When intermetallic MnPd3Cu4 [R-3m, rhombohedral] is calculated with r²SCAN, the largest atomic magnetic moment is 4.08 μ_B, the μ_0M is 0.51 T, the absolute value of the spin polarization at E_F is 7 % and the min(E_non-FM) − E_FM is 4 meV per magnetic atom. We ran HSE06 on In2GeS [I-42d, tetragonal] and found that its theoretical direct gap E_g^dir is 0.62 eV. We ran r²SCAN on Ca3AsP2 [P-62m, hexagonal] and found that its volume is 24.9 A^3/atom. When Bi3AsTe3 [P2_1/m, monoclinic] is calculated with r²SCAN+rVV10, the bulk modulus B_0 is 29 GPa. When Mn13Ge2 [P-1] is calculated with r²SCAN, the net magnetization is 0.00 Bohr magnetons per atom. When the intermetallic Sc3OsCu2(11-20) surface [P-3m1, trigonal] is calculated with r²SCAN, the specific surface energy is 1.58 J/m^2. We ran r²SCAN on the (001) surface of barium bismuth oxide Ba8Bi4O17 [Cm, monoclinic] and found that its specific surface energy is 0.64 J/m^2. We ran r²SCAN+DMFT at 600 K with a fixed double counting, paramagnetic on the vanadium telluride VTe3 [Cmcm, orthorhombic] and found that its energy gap from paramagnetic DMFT is 0.0 eV, its m*/m_band (DMFT) is 1.23, its DMFT electronic specific heat coefficient per formula unit is 6.2 mJ/(mol K²) and its instantaneous local moment from dynamical mean-field theory is 1.899 μ_B. When the potassium sodium iron oxide KNa2FeO3 [Pnma, orthorhombic] is calculated with r²SCAN, the mass per unit volume is 3.07 g/cm^3, the signed distance to the hull of all other phases (positive above) is -11 meV atom⁻¹ and the E_coh per atom is 3.99 eV per atom. We ran PBEsol+DMFT at 600 K with a fixed double counting, paramagnetic on intermetallic HfCoGa5 [P4/mmm, tetragonal] and found that its energy gap from paramagnetic DMFT is 0.0 eV, its m*/m_band (DMFT) is 1.10, its DMFT electronic specific heat coefficient per formula unit is 6.1 mJ/(mol K²), its largest DMFT instantaneous local moment m_inst along the spin quantisation axis is 1.34 μ_B and its maximum single-axis long-lived local moment of the paramagnetic phase from DMFT is 0.06 μ_B. We ran r²SCAN on the scandium osmium oxide Sc6OsO12 [R-3, rhombohedral] and found that its largest atomic magnetic moment is 0.87 μ_B and its μ_0M is 0.00 T. When the molybdenum nickel silicide Mo2Ni3Si [P6_3/mmc, hexagonal] is calculated with r²SCAN, the bulk modulus B_0 is 261 GPa. We ran PBEsol+DMFT at 600 K with U = 8.1 eV on the barium cadmium ruthenium oxide Ba2CdRuO6 [Fm-3m, cubic] (u: 8.1, double counting: following, bands: pbesol, kelvin: 600) and found that its magnetic-ion character at the poorer band edge in DMFT, set to 0 if gapless or if a wide band determines the gap is 0.00 %. When the yttrium copper oxide YCu2O4 [C2/c, monoclinic] is calculated with r²SCAN+U, the bulk modulus B_0 is 173 GPa. We ran r²SCAN on the beta-AgVO3(100) surface [Cm, monoclinic] and found that its specific surface energy is 0.38 J/m^2. When Hf2Mn [Fd-3m] is calculated with r²SCAN, the mass per unit volume is 11.96 g/cm^3, the signed distance to the hull of all other phases (positive above) is 35 meV atom⁻¹, the E_coh per atom is 5.42 eV per atom and the density of states at the Fermi energy is 0.71 per eV per atom. When the (2-1-11) surface of strontium bismuth oxide SrBi2O6 [P-31m, trigonal] is calculated with r²SCAN+rVV10, the specific surface energy is 0.97 J/m^2. When intermetallic Fe3Ni [Cmmm, orthorhombic] is calculated with r²SCAN, the net magnetization is 2.21 Bohr magnetons per atom. When intermetallic Sc2Zr [C2/m, monoclinic] is calculated with r²SCAN, the volume is 24.3 A^3/atom. We ran r²SCAN on ThCN [C2/m] and found that its formation enthalpy is -1.14 eV per atom. When the hafnium cobalt boride HfCo2B2 [I4/mmm, tetragonal] (compare: mixture) is calculated with PBEsol against the same mixture relaxed again, the energy above the competing phase assemblage at the GGA-PBEsol level is -104 meV atom⁻¹. When the titanium tantalum carbide Ti3Ta2C4 [C2/m, monoclinic] is calculated with r²SCAN, the shear modulus G is 155 GPa and the tensile modulus is 381 GPa. When the strontium zirconium oxide Sr3Zr2O7 [I4/mmm, tetragonal] is calculated with r²SCAN+rVV10, the bulk modulus B_0 is 144 GPa. When Ba3PbCl4F4 [P4mm, tetragonal] is calculated with HSE06, the theoretical direct gap E_g^dir is 6.26 eV and the theoretical electronic band gap E_g with SOC included is 5.17 eV. When zinc-blende GaP [F-43m] is calculated with r²SCAN+rVV10, the shear modulus G is 58 GPa and the tensile modulus is 143 GPa. Experiment gives it a shear modulus of 56.5 GPa and a Young's modulus of 139 GPa (polycrystal, 298 K). When sulfohalite (Na6(SO4)2ClF) is calculated with HSE06, the theoretical energy band gap is 6.72 eV. When the (01-15) surface of Y2CoRu3 [R-3m] is calculated with r²SCAN, the E_vac − E_F is 3.62 eV. We ran r²SCAN on the (100) surface of titanium palladium phosphide Ti5Pd4P4 [I4/m, tetragonal] and found that its E_vac − E_F is 4.34 eV. We ran r²SCAN on CoSbS [Pbca, orthorhombic] and found that its shear modulus G is 91 GPa and its tensile modulus is 218 GPa. We ran r²SCAN+rVV10 on W2TeS3 [P3m1] and found that its net magnetization is 0.00 Bohr magnetons per atom. We ran r²SCAN+rVV10 on the calcium nitride Ca3N2 [R-3c, rhombohedral] and found that its formation enthalpy is -0.98 eV per atom. As measured, Ca3N2 (Ia-3) has a formation enthalpy of -103.2 kcal/mol. When TmNiGa [Pnma] is calculated with r²SCAN (remark: 4f moments left out), the net magnetization is 0.00 Bohr magnetons per atom.